DFT results

Y5Pd3 in P63/mcm, (11-22) surface | r2SCAN | E_surf 1.0 J/m^2
Ce3 O1 in #129 | PBEsol | formation energy from the elements -1.4 eV per atom
Ba8 Ge19 O72 Si12 W1 in #6 | HSE06 | calculated band gap including spin-orbit coupling 2.38 eV
Al2 As8 Ge3 Zn3 in #217 | r2SCAN+rVV10 | theoretical density 4.92 g/cc | energy relative to competing phases 46 meV/atom | atomisation energy per atom 3.34 eV per atom
KPb5ScO12 in C2/m | G0W0 from r2SCAN | calculated G0W0 band gap 2.11 eV
Zr6Fe6Si2P4H in Amm2, no spin | r2SCAN | formation energy from the elements -0.8 eV per atom
Mg4 Mn1 Te5 in #82 | r2SCAN+rVV10, without spin-orbit coupling, averaged at 300 K, over all directions | average hole effective mass 0.95 m_0
RbNa2Al4Hf6N13 in P-3m1 | r2SCAN+rVV10 | average volume per atom 12 A^3/atom
K1 Pt1 Sr2 Y1 Zn3 in #187 | r2SCAN+rVV10 | crystal elongation from the Wulff construction 1 | particle flatness (Wulff model) 2.88 | fraction of the Wulff shape covered by the predominant {hkl} family 57 % | average surface energy of the equilibrium crystal shape 0.46 J/m^2 | nanoparticle formation energy (size 5 nm) -0.293 eV per atom | particle sphericity from the Wulff construction 0.77
C1 Hf2 N4 in #71 | r2SCAN | net magnetization 0.0 μB per atom
BePdSe2 in P42/mmc | QSGW with the vertex | QP energy gap at the vertex-corrected QSGW level 1.29 eV | lowest direct QP bandgap (QSGW incl. vertex correction) 1.89 eV
Mg2 Mn1 N2 in #12, (201̄) facet | r2SCAN+rVV10 | E_surf 1.3 J/m^2